optB86b-vdW on r²SCAN geometries gives vacancy-assisted Sb migration in IrAl (Pm-3m, #221) (substitutional on the Al site, paired with V_Al) (remark: the same calculation in r2SCAN missed its lab check; may not be converged with the cell's size; an upper bound) an activation energy for diffusion with a frozen-in vacancy concentration of 1.27 eV.
PBEsol on r²SCAN geometries gives Mn migration by the vacancy mechanism in ScAl (Pm-3m) (on Sc's site, paired with a vacancy of Sc) (remark: the same calculation in r2SCAN missed its lab check; the whole cell distorts, so it may depend on the cell's size; an upper bound) an activation energy for diffusion with a frozen-in vacancy concentration of 1.57 eV.
RPBE on r²SCAN geometries gives vacancy-assisted Fe migration in PtAl2 (Fm-3m, #225) (substitutional on the Al site, paired with V_Al) (remark: the same calculation in r2SCAN missed its lab check) an activation energy for diffusion with a frozen-in vacancy concentration of 0.87 eV.
RPBE on r²SCAN geometries gives vacancy-assisted Sc migration in RuTi (Pm-3m, #221) (substitutional on the Ti site, paired with V_Ti) (remark: the same calculation in r2SCAN missed its lab check; an upper bound) an activation energy for diffusion with a frozen-in vacancy concentration of 2.47 eV.
DFT-r2SCAN predicts that vacancy-assisted Ni migration in NbN (P-6m2, #187) (substitutional on the Nb site, paired with V_Nb) (remark: this method missed its lab check) has an activation energy for diffusion with a frozen-in vacancy concentration of 1.83 eV.
RPBE on r²SCAN geometries gives Fe migration by the vacancy mechanism in RuSi (Pm-3m) (on Ru's site, paired with a vacancy of Ru) (remark: the same calculation in r2SCAN missed its lab check; an upper bound) an activation energy for diffusion with a frozen-in vacancy concentration of 3.46 eV.
PBEsol on r²SCAN geometries predicts that Nb migration by the vacancy mechanism in RhAl (Pm-3m) (on Al's site, paired with a vacancy of Al) (remark: the same calculation in r2SCAN missed its lab check) has an activation energy for diffusion with a frozen-in vacancy concentration of 2.81 eV.
RPBE on r²SCAN geometries predicts that In migration by the vacancy mechanism in NbC (Fm-3m) (on C's site, paired with a vacancy of C) (remark: the same calculation in r2SCAN missed its lab check; the ideal crystal is unstable in this method) has an activation energy for diffusion with a frozen-in vacancy concentration of 2.62 eV.
RPBE on r²SCAN geometries gives vacancy-assisted Li migration in IrSi (Pnma, #62) (substitutional on the Si site, paired with a Si vacancy, b < a < c setting) (remark: the same calculation in r2SCAN missed its lab check) an activation energy for diffusion with a frozen-in vacancy concentration of 0.56 eV.
PBEsol on r²SCAN geometries predicts that vacancy-assisted K migration in TiSi (Pnma, #62) (Si-site substitution plus Si vacancy, b < c < a cell convention) (remark: the same calculation in r2SCAN missed its lab check; an upper bound) has an activation energy for diffusion with a frozen-in vacancy concentration of 0.75 eV.
optB86b-vdW on r²SCAN geometries predicts that vacancy-assisted Be migration in Ni2Al3 (P-3m1, #164) (substitutional on the Ni site, paired with V_Ni) (remark: the same calculation in r2SCAN missed its lab check; the whole cell distorts, so it may depend on the cell's size; an upper bound) has an activation energy for diffusion with a frozen-in vacancy concentration of 2.38 eV.
RPBE on r²SCAN geometries gives vacancy-assisted Co migration in RhSi (Pnma, #62) (substitutional on the Si site, paired with a Si vacancy, b < a < c setting) (remark: the same calculation in r2SCAN missed its lab check) an activation energy for diffusion with a frozen-in vacancy concentration of 0.38 eV.
DFT-r2SCAN gives vacancy-assisted K migration in Mo3Al (Pm-3n, #223) (substitutional on the Mo site, paired with V_Mo) (remark: this method missed its lab check) an activation energy for diffusion with a frozen-in vacancy concentration of 2.08 eV.
DFT-r2SCAN gives vacancy-assisted Hf migration in MoSi2 (I4/mmm, #139) (substitutional on the Mo site, paired with V_Mo) (remark: this method missed its lab check; may not be converged with the cell's size; an upper bound) an activation energy for diffusion with a frozen-in vacancy concentration of 6.07 eV.
DFT-r2SCAN predicts that vacancy-assisted Y migration in NbAl3 (I4/mmm, #139) (substitutional on the Al site, paired with V_Al) (remark: this method missed its lab check) has an activation energy for diffusion with a frozen-in vacancy concentration of 1.48 eV.
DFT-r2SCAN predicts that Ga migration by the vacancy mechanism in ZrN (Fm-3m) (on N's site, paired with a vacancy of N) (remark: this method missed its lab check) has an activation energy for diffusion with a frozen-in vacancy concentration of 3.15 eV.